Simulation summary

O vacancy near the amorphous HfO₂/amorphous In₃GaZn₂O₈ interface, a-In₃GaZn₂O₈ side, 1.7 Å from interface 1, local coordination 1 Ga + 2 In + 1 Zn by HISS (remark: one site in one model; the glass itself may hold the carrier; a nearby site is lower; a lower state of another sort isn't counted; a lower structure may be missing; the same calculation in HSE06 missed its lab check) -> (+2/0) charge transition level above the VBM of amorphous In₃GaZn₂O₈ 2.38 eV
V_O–H complex near the a-Al₂O₃/a-In₃GaZn₂O₈ interface, z = 5.2 Å into amorphous Al₂O₃, with z = 0 at interface 1 by HSE06 (remark: one site in one model; one charge is only metastable; the passivant doesn't stay bonded at the defect; includes a wider rearrangement of the stack; this method missed its lab check) -> (+3/+1) charge transition level above the VBM of amorphous In₃GaZn₂O₈ 2.94 eV